## Se1 Zr2 (P63/mmc)
r2SCAN+SOC results
remark: doubtful: it includes the strain energy of another functional's geometry
formation energy per atom: -1.02 eV per atom